Computed values

According to HSE06, a substitutional palladium impurity (Pd_Si) in Si (elemental silicon) (charge -1, spin 1/2, about C1 symmetry, nucleus: Si with 4 Si at 2.35 to 2.38 Å, 3.67 Å from the atom with the most spin, mean of 2 alike) (remark: not the lowest state that a search found; the ground state is unsure; rough, as it's sensitive to the k-mesh; the isotropic part lacks core polarization) has an isotropic ²⁹Si hyperfine coupling a of -21.4 MHz and an axial ²⁹Si hyperfine coupling b (A∥ = a + 2b) of -2.42 MHz.